Simulation summary

* Ru2MnAl in P4/mmm: r2SCAN log moment slope with log volume 1.03, hydrostatic bulk modulus 215 GPa
* YScNb2Ge2 in P4mm: r2SCAN log moment slope with log volume 0.27, hydrostatic bulk modulus 112 GPa